DFT results

tetragonal SrMg2Rh2 in I4/mmm, no. 139 was studied in SevenNet-0 (machine-learned potential), where its formation energy from the elements equals -0.30 eV/atom. Within HSE06, a 2D sheet of ordered In0.75Ga0.25Te is found to have a CBM depth below vacuum of 3.81 eV. A Br-on-At substitution (Br(At)) (2-fold site) in a sheet of LaAt3 (1 of 24 replaced) was studied in LDA (remark: doubtful: it includes the strain energy of another functional's geometry), where its energy of substitution equals -1.14 eV. Within LDA, monoclinic Ca2AgCu2 (0 1 0) in C2/c, no. 15 (thickness t = 11.1 Å) (remark: doubtful: it includes the strain energy of another functional's geometry) is found to have a specific surface energy of 0.94 J m⁻². Within SOGGA, a neutral Cr vacancy (V(Cr)) in monoclinic Zr3Cr2N5 in C2/m, no. 12 (supercell of 30 atoms) is found to have an electronic density of states near the Fermi level (within about 0.4 eV) of 0.281 states/eV per atom, a degree of spin polarisation around E_F of -9.66 %, a cell spin magnetic moment of 11.24 Bohr magnetons and a max. atomic spin moment m_s of 2.412 Bohr magnetons. Within vdW-DF3-opt2, a 2D sheet of monoclinic Nb7S12 in C2/m, no. 12 (1 ML) is found to have an electronic density of states near the Fermi level (within about 0.2 eV) of 0.568 states/eV per atom. tetragonal ordered Sc0.5Al0.5N (0 0 1) in P4/nmm, no. 129 (thickness t = 8.4 Å) was studied in HSE06, where its avg. NN distance r_NN equals 1.987 angstrom, its film thickness measured between the outermost atomic centers equals 6.031 angstrom and its minimum atomic pair distance r_min equals 1.924 angstrom. A (010) surface slab of BaSr2Ga2Si2 (around 12 Å in thickness, indices relative to the ordered structure's axes, outermost Ba exchanged for La) was studied in HISS, where its electronic density of states near the Fermi level (within about 0.2 eV) equals 0.396 states/eV per atom. monoclinic NiCu5Al4 (0 1 0) in Cm, no. 8 (thickness t = 6.1 Å) was studied in r²SCAN, where its electron work function equals 4.65 eV. Within PBEsol, ZrTiN in Pmn21 is found to have a cell volume per atom of 13.9 A^3/atom. Within r2SCAN+D3(BJ), the (100) surface of BiBO3 in P21/c (12.4 Å film) is found to have a specific surface energy of 0.37 J m⁻². Within PBEsol+DMFT, a (100) film of CoPt2Ni4 (about 8 Å thick (on the ordered crystal's own axes), with Fe for the outermost Pt) is found to have a long-time d-shell moment in the paramagnet (maximum over sites) of 2.796 Bohr magnetons and a maximum instantaneous local moment of a d shell of 2.926 Bohr magnetons. Within BEEF-vdW, Cd substituting for In in Ag7In in Fm-3m (1 in 4) (remark: doubtful: it includes the strain energy of another functional's geometry) is found to have an energy of substitution of -0.06 eV. MgCdZn2Se4 in Cm was studied in RS-DDH, where its theoretical widest DOS gap near the Fermi level E_F equals 2.301 eV and its theoretical energy gap between occupied and unoccupied states equals 2.301 eV. tetragonal PbSn4SeTe4 in I4/mmm, no. 139 was studied in MACE-MPA-0 (machine-learned potential), where its cell volume per atom equals 32.2 A^3/atom. orthorhombic Ba3SrZr2S4Te4 in Amm2, no. 38 was studied in r²SCAN (remark: doubtful: the gap is so narrow that the bands may be inverted), where its CBM effective mass equals 0.29 m_0. A 2D sheet of tetragonal Ni5AsTe2 in I4/mmm, no. 139 (2L) was studied in rev-vdW-DF2, where its electronic density of states near the Fermi level (within about 0.2 eV) equals 0.753 states/eV per atom. monoclinic SrCa5Pt3Li3 in Cm, no. 8 was studied in PET-OMat-S (machine-learned potential), where its formation energy from the elements equals -0.52 eV/atom. triclinic YSeS in P1, no. 1 was studied in SevenNet-0+D3(BJ) (machine-learned potential), where its bulk modulus K equals 63 GPa. hexagonal Nb3MoN4 in P-6m2, no. 187 was studied in PET-OMat-S (machine-learned potential), where its elastic stiffness constant C44 equals 176.8 GPa and its Poisson's ratio (Hill) equals 0.279. Within PBEsol, V substituting for Cr (site 3 of 3) in Cr5MnRh6 in Cmmm (1 in 15) (remark: not the ground state; doubtful) is found to have an electronic density of states near the Fermi level (within about 0.4 eV) of 1.042 states/eV per atom, a degree of spin polarisation around E_F of 15.32 %, a cell spin magnetic moment of 2.38 Bohr magnetons and a max. atomic spin moment m_s of 2.586 Bohr magnetons. Within HSE06, a (110) surface slab of HfCu2In (thickness of about 9 Å, with substitution of the outermost Cu by Co) (remark: doubtful: the result may owe much to the strain of another method's geometry) is found to have an electronic density of states near the Fermi level (within about 0.2 eV) of 0.370 states/eV per atom, a degree of spin polarisation around E_F of 25.82 % and a max. atomic spin moment m_s of 1.799 Bohr magnetons. CaBi2ZrO6 in R3 was studied in DD-r2SCANH+SOC, where its theoretical widest DOS gap near the Fermi level E_F equals 4.689 eV and its theoretical energy gap between occupied and unoccupied states equals 4.689 eV. monoclinic Cs4CdZnPb2 in C2/m, no. 12 was studied in r²SCAN, where its unit-cell edge length a equals 8.611 angstrom, its length of lattice vector b equals 12.13 angstrom and its cell parameter along the c axis equals 7.163 angstrom.